{"compound": "Cu_4 cluster on the clean IrO₂(110) surface", "system": "lowest heaped or upright form", "method": "r²SCAN+rVV10", "remark": "may include a change of the surface itself; the thin slab distorts", "shortest Cu-Cu bond length in the cluster [Å]": 2.28, "nearest-neighbour distance to surface O [Å]": 1.88, "net Bader charge of the cluster [e]": 1.41, "sum of the Hirshfeld spin moments of the cluster atoms [μ_B]": 0.0, "E_adh (vs. isolated cluster at its as-adsorbed geometry, positive if bound) [eV]": 8.20}